## O vacancy with one H inside, in amorphous InYO (cation ratio In:Y = 5:1), 6 sampled sites that can trap electrons, Fermi level at the conduction band minimum
DD-PBE0 results
remark: a learned potential made the glass; not checked against measurements
share of sites most stable in charge state +1: 100 %